Calculated properties

Calculations on ZnLaPt (P4/nmm) with DFT (PBEsol) yield a B0 of 92 GPa.